Simulation summary

HfWO4 [P2_1] by DFT (PBEsol) -> formation energy -2.65 eV atom⁻¹
BaSrPI [R3m] by DFT (PBEsol) -> formation energy -1.53 eV atom⁻¹